Calculated properties

Formula	Symmetry	System	Functional	Result
Mg2SnSiN4	Pc	-	DFT (PBEsol)	shear modulus (Hill average) 76.56 GPa; Young's modulus (Hill average) 195.9 GPa; highest zone-centre vibration of the computed cell 827.1 cm⁻¹; Poisson's ratio (Hill average) 0.280; longitudinal speed of sound in a polycrystal 7.661 km/s; transverse speed of sound in a polycrystal 4.236 km/s
Ti2NbN3 (titanium niobium nitride)	Immm, orthorhombic	(001) slab, 13.6 Å thick film	DFT (PBEsol)	surface energy 2.78 J/m2